Computed values

Within r2SCAN meta-GGA, PbZrO3 (space group Pba2) is found to have a ν of the strongest IR band of 237 cm⁻¹, an infrared intensity IIR of the strongest IR-active phonon of 1001 km/mol, a sum of IR intensities of 6921 km/mol and a highest polar LO phonon frequency of 777 cm⁻¹.
monoclinic SrSi7N10 (space group Pc) was studied in r2SCAN meta-GGA, where its ν of the strongest IR band equals 941 cm⁻¹, its infrared intensity IIR of the strongest IR-active phonon equals 2272 km/mol, its sum of IR intensities equals 22240 km/mol and its highest polar LO phonon frequency equals 1218 cm⁻¹.
Within r2SCAN+rVV10 and r2SCAN, monoclinic LiB2N2H11 (space group P2_1/c) is found to have a ν of the strongest IR band of 2252 cm⁻¹, an infrared intensity IIR of the strongest IR-active phonon of 383 km/mol, a sum of IR intensities of 5878 km/mol and a highest polar LO phonon frequency of 3511 cm⁻¹.
tetragonal ZnBeSe2 (space group P-4m2) was studied in r2SCAN meta-GGA, where its ν of the strongest IR band equals 423 cm⁻¹, its infrared intensity IIR of the strongest IR-active phonon equals 875 km/mol, its sum of IR intensities equals 1423 km/mol and its highest polar LO phonon frequency equals 543 cm⁻¹.
Within r2SCAN meta-GGA, cubic Ba2RuH6 (space group Fm-3m) is found to have a ν of the strongest IR band of 1405 cm⁻¹, an infrared intensity IIR of the strongest IR-active phonon of 5621 km/mol, a sum of IR intensities of 6586 km/mol and a highest polar LO phonon frequency of 1467 cm⁻¹.
Within r2SCAN+rVV10 and r2SCAN, chalcopyrite Ga2SbAs is found to have a ν of the strongest IR band of 258 cm⁻¹, an infrared intensity IIR of the strongest IR-active phonon of 253 km/mol, a sum of IR intensities of 587 km/mol and a highest polar LO phonon frequency of 270 cm⁻¹.
Within r2SCAN+U and HSE06, tetragonal Li6CoO4 (space group P4_2/nmc) is found to have a ν of the strongest IR band of 463 cm⁻¹, an infrared intensity IIR of the strongest IR-active phonon of 1427 km/mol, a sum of IR intensities of 5250 km/mol and a highest polar LO phonon frequency of 747 cm⁻¹.
Within r2SCAN meta-GGA, monoclinic Cd2Ge2AsP3 (space group C2) is found to have a ν of the strongest IR band of 339 cm⁻¹, an infrared intensity IIR of the strongest IR-active phonon of 459 km/mol, a sum of IR intensities of 2175 km/mol and a highest polar LO phonon frequency of 385 cm⁻¹.
Within r2SCAN+rVV10 and r2SCAN, rhombohedral YAg3Te3 (space group R-3) is found to have a ν of the strongest IR band of 142 cm⁻¹, an infrared intensity IIR of the strongest IR-active phonon of 461 km/mol, a sum of IR intensities of 1213 km/mol and a highest polar LO phonon frequency of 173 cm⁻¹.
In experiments on CuBr (zincblende, F-43m), the zone-centre LO phonon is 161 cm⁻¹. CuBr-IV (space group P4/nmm) was studied in r2SCAN+rVV10 and r2SCAN, where its ν of the strongest IR band equals 74 cm⁻¹, its infrared intensity IIR of the strongest IR-active phonon equals 61.4 km/mol, its sum of IR intensities equals 80.3 km/mol and its highest polar LO phonon frequency equals 186 cm⁻¹.
monoclinic K3NaRu2O8 (space group C2/c) was studied in r2SCAN and HSE06, where its ν of the strongest IR band equals 816 cm⁻¹, its infrared intensity IIR of the strongest IR-active phonon equals 890 km/mol, its sum of IR intensities equals 4990 km/mol and its highest polar LO phonon frequency equals 881 cm⁻¹.
orthorhombic SrTeS3 (space group Pna2_1) was studied in r2SCAN+rVV10 and r2SCAN, where its ν of the strongest IR band equals 301 cm⁻¹, its infrared intensity IIR of the strongest IR-active phonon equals 439 km/mol, its sum of IR intensities equals 2088 km/mol and its highest polar LO phonon frequency equals 372 cm⁻¹.
Within r2SCAN+rVV10 and r2SCAN, BeCN2 (space group Cm) is found to have a ν of the strongest IR band of 948 cm⁻¹, an infrared intensity IIR of the strongest IR-active phonon of 1662 km/mol, a sum of IR intensities of 4794 km/mol and a highest polar LO phonon frequency of 1748 cm⁻¹.
trigonal ZnSbAsO6 (space group P-31c) was studied in r2SCAN meta-GGA, where its ν of the strongest IR band equals 531 cm⁻¹, its infrared intensity IIR of the strongest IR-active phonon equals 2642 km/mol, its sum of IR intensities equals 6053 km/mol and its highest polar LO phonon frequency equals 739 cm⁻¹.
UN2 (space group Fm-3m) was studied in r2SCAN meta-GGA, where its ν of the strongest IR band equals 317 cm⁻¹, its infrared intensity IIR of the strongest IR-active phonon equals 10114 km/mol, its sum of IR intensities equals 10114 km/mol and its highest polar LO phonon frequency equals 588 cm⁻¹.
rhombohedral Th3N4 (space group R-3m) was studied in r2SCAN meta-GGA, where its ν of the strongest IR band equals 192 cm⁻¹, its infrared intensity IIR of the strongest IR-active phonon equals 6551 km/mol, its sum of IR intensities equals 14451 km/mol and its highest polar LO phonon frequency equals 627 cm⁻¹.
BaAsO3 (space group P1) was studied in r2SCAN meta-GGA, where its ν of the strongest IR band equals 690 cm⁻¹, its infrared intensity IIR of the strongest IR-active phonon equals 441 km/mol, its sum of IR intensities equals 2593 km/mol and its highest polar LO phonon frequency equals 894 cm⁻¹.
Within r2SCAN and HSE06, rhombohedral BiMg2ZrO6 (space group R3) is found to have a ν of the strongest IR band of 406 cm⁻¹, an infrared intensity IIR of the strongest IR-active phonon of 1760 km/mol, a sum of IR intensities of 10036 km/mol and a highest polar LO phonon frequency of 670 cm⁻¹.
alpha-SrAl2O4 was studied in r2SCAN meta-GGA, where its ν of the strongest IR band equals 810 cm⁻¹, its infrared intensity IIR of the strongest IR-active phonon equals 331 km/mol, its sum of IR intensities equals 4184 km/mol and its highest polar LO phonon frequency equals 938 cm⁻¹.
monoclinic Na3SbO4 (space group P2/c) was studied in r2SCAN meta-GGA, where its ν of the strongest IR band equals 352 cm⁻¹, its infrared intensity IIR of the strongest IR-active phonon equals 755 km/mol, its sum of IR intensities equals 3364 km/mol and its highest polar LO phonon frequency equals 682 cm⁻¹.
hexagonal ZnIn2S4 (space group P-3m1) was studied in r2SCAN+rVV10 and r2SCAN, where its ν of the strongest IR band equals 246 cm⁻¹, its infrared intensity IIR of the strongest IR-active phonon equals 677 km/mol, its sum of IR intensities equals 2086 km/mol and its highest polar LO phonon frequency equals 397 cm⁻¹.
CuAu-ordered CuAlSe2 was studied in r2SCAN+rVV10 and r2SCAN, where its ν of the strongest IR band equals 295 cm⁻¹, its infrared intensity IIR of the strongest IR-active phonon equals 723 km/mol, its sum of IR intensities equals 895 km/mol and its highest polar LO phonon frequency equals 388 cm⁻¹.
monoclinic Ba2ZnO3 (space group C2/c) was studied in r2SCAN meta-GGA, where its ν of the strongest IR band equals 251 cm⁻¹, its infrared intensity IIR of the strongest IR-active phonon equals 679 km/mol, its sum of IR intensities equals 3718 km/mol and its highest polar LO phonon frequency equals 613 cm⁻¹.
Within r2SCAN+U and HSE06, rhombohedral ScCr(BO3)2 (space group R-3) is found to have a ν of the strongest IR band of 1218 cm⁻¹, an infrared intensity IIR of the strongest IR-active phonon of 5775 km/mol, a sum of IR intensities of 10393 km/mol and a highest polar LO phonon frequency of 1394 cm⁻¹.